{"compound": "amorphous La54Y24Al22 oxynitride with 48% N", "method": "r2SCAN+rVV10", "remark": "a learned potential made the glass; this method failed its lab check; its conductivities tend to be low", "thermal conductivity (Allen-Feldman, 300 K) [W/mK]": 0.705, "Dth at 300 K [mm²/s]": 0.349}
{"compound": "amorphous Sn52In38Si10 oxide", "method": "r2SCAN+rVV10", "remark": "a learned potential made the glass; this method failed its lab check; its conductivities tend to be low", "thermal conductivity (Allen-Feldman, 300 K) [W/mK]": 0.735, "Dth at 300 K [mm²/s]": 0.305}
{"compound": "amorphous Hf70La23Y7 oxynitride with 43% N", "method": "r2SCAN+rVV10", "remark": "a learned potential made the glass; this method failed its lab check; its conductivities tend to be low", "thermal conductivity (Allen-Feldman, 300 K) [W/mK]": 0.743, "Dth at 300 K [mm²/s]": 0.330}
{"compound": "a-Si–Ba–Mg–O (22.8 at.% Si, 10.8 at.% Ba, 5 at.% Mg and 61.4 at.% O)", "method": "r2SCAN+rVV10", "remark": "a learned potential made the glass; this method failed its lab check; its conductivities tend to be low", "thermal conductivity (Allen-Feldman, 300 K) [W/mK]": 0.585, "Dth at 300 K [mm²/s]": 0.318}
{"compound": "a-In–Zn–Sn–O (28.6 at.% In, 8.2 at.% Zn, 4.1 at.% Sn and 59.2 at.% O)", "method": "r2SCAN+rVV10", "remark": "a learned potential made the glass; this method failed its lab check; its conductivities tend to be low", "thermal conductivity (Allen-Feldman, 300 K) [W/mK]": 0.782, "Dth at 300 K [mm²/s]": 0.312}
{"compound": "a-Ta–Ge–O (16 at.% Ta, 14.7 at.% Ge and 69.3 at.% O)", "method": "r2SCAN+rVV10", "remark": "a learned potential made the glass; this method failed its lab check; its conductivities tend to be low", "thermal conductivity (Allen-Feldman, 300 K) [W/mK]": 0.585, "Dth at 300 K [mm²/s]": 0.285}
{"compound": "a-Si–Ca–O–N (27.1 at.% Si, 12.8 at.% Ca, 46.3 at.% O and 13.8 at.% N)", "method": "r2SCAN+rVV10", "remark": "a learned potential made the glass; this method failed its lab check; its conductivities tend to be low", "thermal conductivity (Allen-Feldman, 300 K) [W/mK]": 0.890, "Dth at 300 K [mm²/s]": 0.452}
{"compound": "a-GeTeSe (atomic ratio Ge:Te:Se = 17:28:55)", "method": "r2SCAN+rVV10", "remark": "a learned potential made the glass; this method failed its lab check; its conductivities tend to be low", "thermal conductivity (Allen-Feldman, 300 K) [W/mK]": 0.123, "Dth at 300 K [mm²/s]": 0.101}